Calculations on Ag<sub>4</sub>Mg<sub>5</sub>Tl [No. 123] (under biaxial strain of +3% in the (001) plane) with GGA-PBEsol (remark: doubtful) yield a total energy per atom referenced to zero strain of 7.771 meV/atom.
Calculations on Na<sub>2</sub>ThSb<sub>2</sub> [No. 164] (+0.75% [1-100]/[11-20] shear strain) with r²SCAN+SOC yield a total energy per atom referenced to zero strain of 0.136 meV/atom and a shear stress τ of 0.183 GPa.
With SevenNet-0 (machine-learned potential), we obtain for Li<sub>2</sub>TaBiO<sub>6</sub> [No. 146] (+3% [0001]/[11-20] shear strain) a total energy per atom referenced to zero strain of 2.257 meV/atom and a shear stress τ of 2.088 GPa.
Calculations on Rb<sub>3</sub>NbO<sub>4</sub> [No. 121] (under biaxial strain of +4.5% in the (100) plane) with r²SCAN yield a total energy per atom referenced to zero strain of 9.588 meV/atom and a mean in-plane stress (negative in compression) of 1.428 GPa.
Calculations on Zr<sub>2</sub>NiS<sub>4</sub> [No. 8] (-4.5% uniaxial deformation along [010], cell otherwise fixed) with GGA-PBEsol yield a total energy per atom referenced to zero strain of 22.75 meV/atom and a uniaxial stress σ (positive in tension) of -8.964 GPa.
With optB88-vdW, we obtain for silicon (Si) [No. 221] (under biaxial strain of +2.25% in the (001) plane) (remark: doubtful: the k-mesh, or the interpolation on it, may be too coarse) a total energy per atom referenced to zero strain of 11.38 meV/atom and a mean in-plane stress (negative in compression) of 4.330 GPa.
Calculations on Na<sub>2</sub>Hg<sub>2</sub>CaBi<sub>2</sub> [No. 166] (under biaxial strain of +2% in the (0001) plane) with MACE-MPA-0 (machine-learned potential) yield a total energy per atom referenced to zero strain of 3.002 meV/atom and a mean in-plane stress (negative in compression) of 0.787 GPa.
With EAM (force field), we obtain for Co<sub>2</sub>Pd<sub>2</sub>Cu<sub>3</sub> [No. 44] ([100] axis strained uniaxially by +2%) a total energy per atom referenced to zero strain of 1.525 meV/atom and a uniaxial stress σ (positive in tension) of 1.833 GPa.